Simulation summary

Task: estimate the r2SCAN meta-GGA result for Mn₃O₄Rb₂ [No. 15].
Answer: largest atomic magnetic moment 3.84 μB, μ_0M_s 0.00 T and FM stabilisation energy against the most favourable competing order -201 meV per magnetic atom

Q: What does r2SCAN meta-GGA give for LiEuH3 [Pm-3m]?
A: The largest atomic magnetic moment is 6.76 μB, the μ_0M_s is 1.58 T, the magnitude of the spin polarisation of the Fermi-level density of states is 100 % and the FM stabilisation energy against the most favourable competing order is 26 meV per magnetic atom.

Q: What does r2SCAN meta-GGA give for Ca₄CoO₅ [No. 11]?
A: The largest atomic magnetic moment is 2.42 μB, the μ_0M_s is 0.00 T and the FM stabilisation energy against the most favourable competing order is -24 meV per magnetic atom.

Q: What does r2SCAN+rVV10 give for Ag₃Cl₆Fe [No. 148]?
A: The largest atomic magnetic moment is 3.91 μB, the μ_0M_s is 0.00 T and the FM stabilisation energy against the most favourable competing order is -22 meV per magnetic atom.

Q: What does r2SCAN+U+rVV10 give for MnO₂Rb [No. 12]?
A: The largest atomic magnetic moment is 3.35 μB, the μ_0M_s is 0.00 T and the FM stabilisation energy against the most favourable competing order is -38 meV per magnetic atom.

Q: What does r2SCAN+U give for La2NiCrO6 [P-1]?
A: The largest atomic magnetic moment is 1.75 μB, the μ_0M_s is 0.40 T and the FM stabilisation energy against the most favourable competing order is 10 meV per magnetic atom.

Q: What does HSE06 hybrid DFT give for Ba₄FeO₅ [No. 47]?
A: The largest atomic magnetic moment is 3.42 μB, the μ_0M_s is 0.00 T and the FM stabilisation energy against the most favourable competing order is -94 meV per magnetic atom.

Q: What does r2SCAN+rVV10 give for BrCrTe [No. 156] (remark: the magnetic order is undecided)?
A: The largest atomic magnetic moment is 3.16 μB, the μ_0M_s is 0.44 T and the FM stabilisation energy against the most favourable competing order is 1 meV per magnetic atom.

Task: estimate the r2SCAN meta-GGA result for BeMn₃ [No. 223].
Answer: largest atomic magnetic moment 2.97 μB, μ_0M_s 0.00 T, magnitude of the spin polarisation of the Fermi-level density of states 0.0 % and FM stabilisation energy against the most favourable competing order -183.8 meV per magnetic atom

Task: estimate the r2SCAN meta-GGA result for GaMn₆Pt [No. 187].
Answer: largest atomic magnetic moment 3.89 μB, μ_0M_s 0.77 T, magnitude of the spin polarisation of the Fermi-level density of states 23 % and FM stabilisation energy against the most favourable competing order -108 meV per magnetic atom

Q: What does r2SCAN+rVV10 give for HKO₃V [No. 6]?
A: The largest atomic magnetic moment is 0.84 μB, the μ_0M_s is 0.00 T, the magnitude of the spin polarisation of the Fermi-level density of states is 0.0 % and the FM stabilisation energy against the most favourable competing order is -14 meV per magnetic atom.

Task: estimate the HSE06+D3 result for Cs₅F₅O₂ [No. 12].
Answer: largest atomic magnetic moment 0.55 μB, μ_0M_s 0.07 T and FM stabilisation energy against the most favourable competing order 0.0 meV per magnetic atom

Q: What does r2SCAN+U give for K₂MnO₇P₂ [No. 1]?
A: The largest atomic magnetic moment is 4.15 μB, the μ_0M_s is 0.00 T and the FM stabilisation energy against the most favourable competing order is -2 meV per magnetic atom.

Task: estimate the r2SCAN meta-GGA result for AgBF₅ [No. 82].
Answer: largest atomic magnetic moment 0.38 μB, μ_0M_s 0.00 T and FM stabilisation energy against the most favourable competing order -41 meV per magnetic atom

Q: What does r2SCAN+rVV10 give for CoK₂O₃ [No. 12]?
A: The largest atomic magnetic moment is 2.74 μB, the μ_0M_s is 0.00 T and the FM stabilisation energy against the most favourable competing order is -397 meV per magnetic atom.

Q: What does r2SCAN meta-GGA give for MnO₁₂Rb₂Sb₄ [No. 12] (remark: the magnetic order is undecided)?
A: The largest atomic magnetic moment is 4.19 μB, the μ_0M_s is 0.00 T and the FM stabilisation energy against the most favourable competing order is 0.0 meV per magnetic atom.